[mBEEF] chalcopyrite cadmium tin diarsenide (I4̄2d, tetragonal), (001)-plane biaxial strain: +1.5%: E_strain = 2.398 meV atom⁻¹, half-trace of the in-plane stress tensor (compression negative) = 0.994 GPa
[PET-OMat-S (machine-learned potential)] ScNb₂O₆ (P2₁, monoclinic), [100] axis strained uniaxially by +2%: E_strain = 2.157 meV atom⁻¹, longitudinal stress in uniaxial tension (+) or compression (−) = 2.826 GPa